Calculated properties

Formula  Space group  System  Functional  ¹⁴N nuclear quadrupole coupling constant [MHz]  Integrated spin magnetization in the atom's Voronoi volume [electrons]
wurtzite gallium nitride  P63mc  Zn_Ga-F_i associate, charge -1, spin 1/2, about Cs symmetry, nucleus: N with 4 Ga at 1.94 to 1.96 Å, 2.76 Å from the atom with the most spin  r2SCAN on HSE06 geometries  0.19  0.079